{"formula": "silicon (Si)", "case": "(Al_Si + V_Si) complex, charge -2, spin 1/2, about C2h symmetry, nucleus: Si with 3 Si at 2.35 to 2.41 Å and 1 Al at 2.70 Å, 3.62 Å from the atom with the most spin, mean of 2 alike", "xc": "HSE06 hybrid DFT", "remark": "rough, as it's sensitive to the k-mesh; the isotropic part lacks core polarization", "smallest-magnitude principal value of the ²⁹Si hyperfine tensor [MHz]": 22.0, "²⁹Si principal hyperfine coupling constant (intermediate in magnitude) [MHz]": 22.4, "²⁹Si HF tensor principal value Aii (largest in magnitude) [MHz]": 23.7}